formula	system	method	remark	Gibbs energy barrier at 25 °C (largest rise from the reactants or any minimum reached first) [kJ/mol]	log10 of the Eyring rate per bond in s⁻¹ (25 °C, 1 mol/L of etchant)
the aqueous cleavage of the Si-O bond of Si(OSi(OH)3)2F-OSi(OH)3 (a cluster model of SiO2) by H3PO4	3 further explicit waters, etchant at 1 mol/L, associative path	ωB97M-V/C-PCM//B3LYP-D4	this method missed its lab check	82.5	-1.7